Simulation summary

Sn$_{4}$As$_{3}$S (Cmmm)
functional: HISS
density of states N(E) averaged over approximately E$_{F}$ ± 0.4 eV: 0.343 states/eV per atom

NaMo6Se8 (R-3), neutral Mo vacancy, 30-atom cell, from the pure elements
functional: r²SCAN+D3(BJ)-ATM
remark: doubtful: it includes the strain energy of another functional's geometry
formation enthalpy: 2.6 eV

NiTe (R3m), (11-20) surface, 15.5 Å thick film
functional: HSE06
calculated bandgap: 0.0 eV

Na3InP2O8 (C2/m), N substituting for O (site 3 of 3), 1 in 24
functional: MACE-MPA-0+D3(BJ) (machine-learned potential)
substitution energy: 4.6 eV

Ti3NbMoAl3 (P4mm)
functional: vdW-DF-cx
density of states N(E) averaged over approximately E$_{F}$ ± 0.4 eV: 0.988 states/eV per atom

MgFeF$_{4}$ (C2/c), Cl-on-F substitution (next to 1 Fe and 2 Mg), 1 out of 16
functional: r2SCAN
lattice constant a: 6.855 Å
lattice constant b: 11.03 Å
lattice parameter c: 4.998 Å
average bond length at the dopant site (3 nearest neighbors): 2.403 Å
relative change in mean atomic volume: 4.930 %

Nb$_{2}$Mo$_{6}$CN$_{7}$ (P3m1)
functional: WC
density of states N(E) averaged over approximately E$_{F}$ ± 0.4 eV: 0.333 states/eV per atom

SbAs$_{3}$Ag$_{4}$Se$_{8}$ (R-3m)
functional: r²SCAN+D3(BJ)
density of states N(E) averaged over approximately E$_{F}$ ± 0.4 eV: 0.137 states/eV per atom

SnZnSSe (P3m1), two-dimensional (2D) nanosheet, 1 monolayer
functional: LDA
remark: doubtful: it includes the strain energy of another functional's geometry
formation energy from the elements: -0.4 eV per atom

NiCuAl2 (Fm-3m), (110) surface, 4.1 Å film
functional: r2SCAN
calculated bandgap: 0.0 eV

MgBePb2As4 (I-4)
functional: PBEsol
elastic stiffness coefficient c$_{44}$: 31.46 GPa
highest Γ-point phonon frequency of the simulation cell: 505.9 1/cm
ν (Hill average): 0.307
v$_{L}$ (polycrystal): 3.738 km s⁻¹
speed of sound (shear waves, polycrystal): 1.974 km s⁻¹
elastic Debye temperature θ$_{D}$: 222.4 K

RbFeO$_{6}$I (P312)
functional: PBEsol
Voigt–Reuss–Hill shear modulus: 27.07 GPa
E$_{Hill}$: 70.06 GPa
elastic stiffness coefficient c$_{11}$: 165.2 GPa
elastic stiffness coefficient c$_{12}$: 75.47 GPa
elastic stiffness coefficient c$_{13}$: 19.50 GPa
elastic stiffness coefficient c$_{33}$: 54.01 GPa

BaPd$_{2}$InAl (P4/nmm)
functional: LDA
remark: doubtful
density of states N(E) averaged over approximately E$_{F}$ ± 0.2 eV: 0.600 states/eV per atom

YRh2GaSi (P4/nmm)
functional: r2SCAN
density of states N(E) averaged over approximately E$_{F}$ ± 0.4 eV: 0.537 states/eV per atom

SiGe (Fmmm), (110) surface, 12.7 Å film, hydrogen-capped
functional: HSE06
E$_{vac}$ − E$_{VBM}$: 4.7 eV

BaPb3, (0001) film, about 14 Å thick, with In for the outermost Pb
functional: HISS
work function φ: 3.2 eV

cubic Cs2WBr6 (Fm-3m), (1 1 1) surface plane, 6.1 Å thick layer
functional: PBEsol
work function φ: 4.0 eV

Cu$_{3}$AlS$_{4}$ (I-42m), neutral Cu vacancy (site 2 of 2), supercell size: 40 atoms
functional: PBEsol
density of states N(E) averaged over approximately E$_{F}$ ± 0.4 eV: 0.632 states/eV per atom

Zr$_{3}$GeO$_{8}$ (I-42m)
functional: MS0
calculated widest gap in the density of states around E$_{F}$: 4.637 eV
calculated occupied-unoccupied gap: 4.637 eV

W$_{2}$Se$_{3}$Te (P1), Bi-on-Se substitution (site 5 of 6), 1 out of 12
functional: PET-OMat-S+D3(BJ) (machine-learned potential)
substitution energy: 2.0 eV

LaScCu4 (Cmmm), Ni substituting for Cu, 1 in 16
functional: r²SCAN+rVV10
remark: doubtful: it includes the strain energy of another functional's geometry
substitution energy: -0.2 eV

In$_{6}$GaAs$_{2}$Sb$_{5}$ (R3m)
functional: PBEsol+SOC
remark: doubtful: it includes the strain energy of another functional's geometry
formation energy from the elements: -0.1 eV per atom

Ga$_{2}$Se$_{5}$ (I4/m)
functional: PBEsol
formation energy from the elements: -0.4 eV per atom

Sr$_{3}$Au$_{2}$Ga$_{4}$ (C2/m)
functional: r2SCAN
density of states N(E) averaged over approximately E$_{F}$ ± 0.2 eV: 0.471 states/eV per atom

L12 TiPd$_{3}$, Pt-on-Pd substitution, with 8.33% platinum
functional: r²SCAN+SOC
density of states N(E) averaged over approximately E$_{F}$ ± 0.4 eV: 0.773 states/eV per atom

WTiSi3C5 (P3m1), neutral Si vacancy (site 3 of 3), 40-atom cell, from the pure elements
functional: r²SCAN-L
remark: doubtful: it includes the strain energy of another functional's geometry
formation enthalpy: 4.6 eV

Ca3SiO (Pm-3m), Sn substituting for Si, 1 in 7
functional: r2SCAN
lattice constant a: 4.714 Å
average bond length at the dopant site (12 nearest neighbors): 3.369 Å
relative change in mean atomic volume: 1.140 %

Sr$_{2}$SnO$_{4}$ (P4$_{2}$/ncm), Bi-on-Sn substitution, 1 out of 4
functional: PBEsol
lattice constant a: 5.890 Å
lattice parameter c: 12.34 Å
average bond length at the dopant site (6 nearest neighbors): 2.183 Å
relative change in mean atomic volume: 3.398 %

Hf$_{2}$Zr$_{2}$S$_{5}$Se$_{3}$ (Pm), neutral S-on-Se antisite (site 3 of 3), supercell size: 24 atoms
functional: r²SCAN+D3(BJ)
average nearest-neighbor outward relaxation at the defect site: -0.022 Å
maximum change in position of a host atom: 0.023 Å

tetragonal KBH$_{4}$, (001) surface, 9.8 Å thick film
functional: HSE06
film thickness (nucleus to nucleus): 8.069 Å
shortest nearest-neighbor distance: 1.224 Å

Zr$_{2}$S$_{3}$ (P-31c), Ta-on-Zr substitution (site 2 of 3), 1 out of 16
functional: r²SCAN+SOC
density of states N(E) averaged over approximately E$_{F}$ ± 0.4 eV: 0.432 states/eV per atom

YFeF$_{6}$ (C2/m), two-dimensional (2D) nanosheet, 1 monolayer
functional: rVV10
E$_{vac}$ − E$_{VBM}$: 8.2 eV